Compound; Symmetry; Theory; Remark; Result
Y6S5; C2/m; DFT (r2SCAN); metallic, and in good metals electrons carry most of the heat; "electronic thermal conductivity by Wiedemann Franz at 300 K 13 W/(m K); bulk over shear modulus 1.93; longitudinal sound speed 5.69 km/s; transverse sound speed 3.15 km/s; mean sound speed 3.51 km/s; Debye temperature 370 K; minimum lattice thermal conductivity 0.84 W/(m K)"
Ti₃CuO; Cmcm, no. 63; DFT (r2SCAN); metallic, and in good metals electrons carry most of the heat; "electronic thermal conductivity by Wiedemann Franz at 300 K 8.3 W/(m K); bulk over shear modulus 1.84; longitudinal sound speed 7.21 km/s; transverse sound speed 4.05 km/s; mean sound speed 4.51 km/s; Debye temperature 571 K; minimum lattice thermal conductivity 1.5 W/(m K)"
Y2Pd5Au5; C2/m; DFT (r2SCAN); metallic, and in good metals electrons carry most of the heat; "electronic thermal conductivity by Wiedemann Franz at 300 K 60 W/(m K); bulk over shear modulus 3.46; longitudinal sound speed 3.80 km/s; transverse sound speed 1.74 km/s; mean sound speed 1.96 km/s; Debye temperature 224 K; minimum lattice thermal conductivity 0.60 W/(m K)"
GeAs; I4mm; DFT (r2SCAN); metallic, and in good metals electrons carry most of the heat; "electronic thermal conductivity by Wiedemann Franz at 300 K 82 W/(m K); bulk over shear modulus 1.68; longitudinal sound speed 4.64 km/s; transverse sound speed 2.67 km/s; mean sound speed 2.97 km/s; Debye temperature 323 K; minimum lattice thermal conductivity 0.74 W/(m K)"
HfTaN; P4/nmm, no. 129; DFT (r2SCAN); metallic, and in good metals electrons carry most of the heat; "electronic thermal conductivity by Wiedemann Franz at 300 K 28 W/(m K); bulk over shear modulus 1.92; longitudinal sound speed 5.21 km/s; transverse sound speed 2.89 km/s; mean sound speed 3.22 km/s; Debye temperature 397 K; minimum lattice thermal conductivity 1.0 W/(m K)"
V₄ZnC₂Sb; P6̄m2, no. 187; DFT (r2SCAN); metallic, and in good metals electrons carry most of the heat; "electronic thermal conductivity by Wiedemann Franz at 300 K (PBEsol) 8.2 W/(m K); bulk over shear modulus 1.90; longitudinal sound speed 6.23 km/s; transverse sound speed 3.46 km/s; mean sound speed 3.85 km/s; Debye temperature 491 K; minimum lattice thermal conductivity 1.3 W/(m K)"
BaAg₂; P6/mmm, no. 191; DFT (r2SCAN); metallic, and in good metals electrons carry most of the heat; "electronic thermal conductivity by Wiedemann Franz at 300 K 52 W/(m K); bulk over shear modulus 2.26; longitudinal sound speed 2.98 km/s; transverse sound speed 1.57 km/s; mean sound speed 1.76 km/s; Debye temperature 169 K; minimum lattice thermal conductivity 0.36 W/(m K)"
Nb₂BN; Cmcm, no. 63; DFT (r2SCAN); metallic, and in good metals electrons carry most of the heat; "electronic thermal conductivity by Wiedemann Franz at 300 K 31 W/(m K); bulk over shear modulus 1.60; longitudinal sound speed 8.33 km/s; transverse sound speed 4.87 km/s; mean sound speed 5.40 km/s; Debye temperature 721 K; minimum lattice thermal conductivity 2.0 W/(m K)"
Y₈C₃O; R3̄m, no. 166; r²SCAN+rVV10; metallic, and in good metals electrons carry most of the heat; "electronic thermal conductivity by Wiedemann Franz at 300 K (r2SCAN) 16 W/(m K); bulk over shear modulus 1.81; longitudinal sound speed 5.19 km/s; transverse sound speed 2.92 km/s; mean sound speed 3.25 km/s; Debye temperature 346 K; minimum lattice thermal conductivity 0.78 W/(m K)"
Ni₂Zn₃Ge; Fd3̄m, no. 227; DFT (r2SCAN); metallic, and in good metals electrons carry most of the heat; "electronic thermal conductivity by Wiedemann Franz at 300 K 43 W/(m K); bulk over shear modulus 2.62; longitudinal sound speed 5.07 km/s; transverse sound speed 2.55 km/s; mean sound speed 2.86 km/s; Debye temperature 362 K; minimum lattice thermal conductivity 1.0 W/(m K)"
Y₃NiRu₂; P4/mmm, no. 123; DFT (r2SCAN); metallic, and in good metals electrons carry most of the heat; "electronic thermal conductivity by Wiedemann Franz at 300 K 100 W/(m K); bulk over shear modulus 2.21; longitudinal sound speed 4.79 km/s; transverse sound speed 2.55 km/s; mean sound speed 2.85 km/s; Debye temperature 315 K; minimum lattice thermal conductivity 0.76 W/(m K)"
SrAg₂Si₂; I4/mmm, no. 139; DFT (r2SCAN); metallic, and in good metals electrons carry most of the heat; "electronic thermal conductivity by Wiedemann Franz at 300 K 72 W/(m K); bulk over shear modulus 1.67; longitudinal sound speed 4.86 km/s; transverse sound speed 2.81 km/s; mean sound speed 3.11 km/s; Debye temperature 340 K; minimum lattice thermal conductivity 0.79 W/(m K)"
Ca2AgAl7; P-4m2; DFT (r2SCAN); metallic, and in good metals electrons carry most of the heat; "electronic thermal conductivity by Wiedemann Franz at 300 K 51 W/(m K); bulk over shear modulus 1.69; longitudinal sound speed 6.17 km/s; transverse sound speed 3.55 km/s; mean sound speed 3.94 km/s; Debye temperature 427 K; minimum lattice thermal conductivity 0.98 W/(m K)"
MgPdAgZn; F4̄3m, no. 216; DFT (r2SCAN); metallic, and in good metals electrons carry most of the heat; "electronic thermal conductivity by Wiedemann Franz at 300 K 130 W/(m K); bulk over shear modulus 3.57; longitudinal sound speed 4.28 km/s; transverse sound speed 1.93 km/s; mean sound speed 2.18 km/s; Debye temperature 260 K; minimum lattice thermal conductivity 0.73 W/(m K)"
GeP₃; R3̄m, no. 166; DFT (r2SCAN); metallic, and in good metals electrons carry most of the heat; "electronic thermal conductivity by Wiedemann Franz at 300 K 35 W/(m K); bulk over shear modulus 1.41; longitudinal sound speed 5.24 km/s; transverse sound speed 3.16 km/s; mean sound speed 3.50 km/s; Debye temperature 396 K; minimum lattice thermal conductivity 0.93 W/(m K)"
FePd₆Cu; P4/mmm, no. 123; DFT (r2SCAN); metallic, and in good metals electrons carry most of the heat; "electronic thermal conductivity by Wiedemann Franz at 300 K (PBEsol) 120 W/(m K); bulk over shear modulus 3.11; longitudinal sound speed 4.84 km/s; transverse sound speed 2.29 km/s; mean sound speed 2.58 km/s; Debye temperature 317 K; minimum lattice thermal conductivity 0.89 W/(m K)"
NiRuAl₂; P4/mmm, no. 123; DFT (r2SCAN); metallic, and in good metals electrons carry most of the heat; "electronic thermal conductivity by Wiedemann Franz at 300 K (PBEsol) 170 W/(m K); bulk over shear modulus 1.69; longitudinal sound speed 7.01 km/s; transverse sound speed 4.03 km/s; mean sound speed 4.47 km/s; Debye temperature 573 K; minimum lattice thermal conductivity 1.5 W/(m K)"
Zr₈C₃N₄; C2/m, no. 12; DFT (r2SCAN); metallic, and in good metals electrons carry most of the heat; "electronic thermal conductivity by Wiedemann Franz at 300 K 31 W/(m K); bulk over shear modulus 1.44; longitudinal sound speed 8.00 km/s; transverse sound speed 4.81 km/s; mean sound speed 5.32 km/s; Debye temperature 667 K; minimum lattice thermal conductivity 1.7 W/(m K)"
Hf₄RhZn; P4/mmm, no. 123; DFT (r2SCAN); metallic, and in good metals electrons carry most of the heat; "electronic thermal conductivity by Wiedemann Franz at 300 K 29 W/(m K); bulk over shear modulus 2.15; longitudinal sound speed 4.12 km/s; transverse sound speed 2.21 km/s; mean sound speed 2.47 km/s; Debye temperature 275 K; minimum lattice thermal conductivity 0.67 W/(m K)"
Au₂SnSb; R3̄m, no. 166; DFT (r2SCAN); metallic, and in good metals electrons carry most of the heat; "electronic thermal conductivity by Wiedemann Franz at 300 K (PBEsol) 63 W/(m K); bulk over shear modulus 4.64; longitudinal sound speed 3.13 km/s; transverse sound speed 1.28 km/s; mean sound speed 1.45 km/s; Debye temperature 152 K; minimum lattice thermal conductivity 0.39 W/(m K)"
TiTaWRu; P4mm; DFT (r2SCAN); metallic, and in good metals electrons carry most of the heat; "electronic thermal conductivity by Wiedemann Franz at 300 K 74 W/(m K); bulk over shear modulus 2.47; longitudinal sound speed 5.21 km/s; transverse sound speed 2.67 km/s; mean sound speed 2.99 km/s; Debye temperature 356 K; minimum lattice thermal conductivity 0.94 W/(m K)"
YNiRhB₂C; I4̄m2, no. 119; DFT (r2SCAN); metallic, and in good metals electrons carry most of the heat; "electronic thermal conductivity by Wiedemann Franz at 300 K 54 W/(m K); bulk over shear modulus 2.43; longitudinal sound speed 6.88 km/s; transverse sound speed 3.55 km/s; mean sound speed 3.97 km/s; Debye temperature 524 K; minimum lattice thermal conductivity 1.5 W/(m K)"
LaGaAl₃; I4mm, no. 107; DFT (r2SCAN); metallic, and in good metals electrons carry most of the heat; "electronic thermal conductivity by Wiedemann Franz at 300 K 35 W/(m K); bulk over shear modulus 2.20; longitudinal sound speed 5.11 km/s; transverse sound speed 2.72 km/s; mean sound speed 3.04 km/s; Debye temperature 330 K; minimum lattice thermal conductivity 0.78 W/(m K)"
MgNiSi2; P21/m; DFT (r2SCAN); metallic, and in good metals electrons carry most of the heat; "electronic thermal conductivity by Wiedemann Franz at 300 K 58 W/(m K); bulk over shear modulus 2.37; longitudinal sound speed 6.74 km/s; transverse sound speed 3.50 km/s; mean sound speed 3.92 km/s; Debye temperature 476 K; minimum lattice thermal conductivity 1.3 W/(m K)"
Ta2CAs; R3m; DFT (r2SCAN); metallic, and in good metals electrons carry most of the heat; "electronic thermal conductivity by Wiedemann Franz at 300 K 32 W/(m K); bulk over shear modulus 1.77; longitudinal sound speed 5.57 km/s; transverse sound speed 3.16 km/s; mean sound speed 3.51 km/s; Debye temperature 433 K; minimum lattice thermal conductivity 1.1 W/(m K)"
BaSrGa₂Al₂; P4mm, no. 99; DFT (r2SCAN); metallic, and in good metals electrons carry most of the heat; "electronic thermal conductivity by Wiedemann Franz at 300 K 20 W/(m K); bulk over shear modulus 1.27; longitudinal sound speed 3.97 km/s; transverse sound speed 2.46 km/s; mean sound speed 2.71 km/s; Debye temperature 271 K; minimum lattice thermal conductivity 0.56 W/(m K)"
CaNiAu; Imma; DFT (r2SCAN); metallic, and in good metals electrons carry most of the heat; "electronic thermal conductivity by Wiedemann Franz at 300 K 42 W/(m K); bulk over shear modulus 2.60; longitudinal sound speed 4.05 km/s; transverse sound speed 2.04 km/s; mean sound speed 2.29 km/s; Debye temperature 260 K; minimum lattice thermal conductivity 0.66 W/(m K)"
BaAu₂ZnAl; I4̄m2, no. 119; DFT (r2SCAN); metallic, and in good metals electrons carry most of the heat; "electronic thermal conductivity by Wiedemann Franz at 300 K 22 W/(m K); bulk over shear modulus 3.95; longitudinal sound speed 2.96 km/s; transverse sound speed 1.29 km/s; mean sound speed 1.46 km/s; Debye temperature 152 K; minimum lattice thermal conductivity 0.38 W/(m K)"
SrPtAl₃; I4mm, no. 107; DFT (r2SCAN); metallic, and in good metals electrons carry most of the heat; "electronic thermal conductivity by Wiedemann Franz at 300 K 52 W/(m K); bulk over shear modulus 1.98; longitudinal sound speed 4.83 km/s; transverse sound speed 2.66 km/s; mean sound speed 2.96 km/s; Debye temperature 321 K; minimum lattice thermal conductivity 0.75 W/(m K)"
Zr3Al4C6; R-3m; DFT (r2SCAN); metallic, and in good metals electrons carry most of the heat; "electronic thermal conductivity by Wiedemann Franz at 300 K 20 W/(m K); bulk over shear modulus 1.39; longitudinal sound speed 9.05 km/s; transverse sound speed 5.48 km/s; mean sound speed 6.06 km/s; Debye temperature 784 K; minimum lattice thermal conductivity 2.1 W/(m K)"
Ba2HfTaO6; Fm-3m; DFT (r2SCAN); metallic, and in good metals electrons carry most of the heat; "electronic thermal conductivity by Wiedemann Franz at 300 K 43 W/(m K); bulk over shear modulus 1.84; longitudinal sound speed 6.05 km/s; transverse sound speed 3.40 km/s; mean sound speed 3.78 km/s; Debye temperature 466 K; minimum lattice thermal conductivity 1.2 W/(m K)"
TiNbC₂; P4/mmm, no. 123; DFT (r2SCAN); metallic, and in good metals electrons carry most of the heat; "electronic thermal conductivity by Wiedemann Franz at 300 K 41 W/(m K); bulk over shear modulus 1.35; longitudinal sound speed 9.51 km/s; transverse sound speed 5.80 km/s; mean sound speed 6.41 km/s; Debye temperature 865 K; minimum lattice thermal conductivity 2.4 W/(m K)"